First-principles data

| crystal | system | functional | remark | result |
|---|---|---|---|---|
| Mo substituting for Al at the Σ3 (112)[1-10] symmetric tilt grain boundary in RhAl with the CsCl structure | replacing aluminum 1.3 Å from the grain-boundary plane, one solute atom for every 0.87 nm² | r2SCAN meta-GGA | not checked against measurements | segregation energy from a substitutional site in bulk RhAl (negative if bound) -0.64 eV |
| cyclo[C(CHC)CCCHCH] adsorbed on Ru(0001) | - | rev-vdW-DF2 | - | net Bader charge on the adsorbate -1.18 e; work function change on adsorption (one adsorbate per 1.02 nm²) -0.61 eV; highest harmonic wavenumber of the adsorbate 3120 cm-1 |